First-principles data

Task: estimate the DD-PBE0 result for a two-H O-vacancy complex in a-InGaZnO4 cooled at 3×10¹² K s⁻¹ (remark: a learned potential made the glass; not checked against measurements; in r2SCAN it would probably ionise first at some sites).
Answer: standard deviation over sites of the lowest single-hop barrier (charge 0, H moves among the metals) 0.34 eV, standard deviation over sites of the lowest single-hop barrier (charge 0, from two H on metals to one H on metal and a hydroxyl) 0.45 eV and standard deviation over sites of the lowest single-hop barrier (charge 0, from two H on metals to H2) 0.16 eV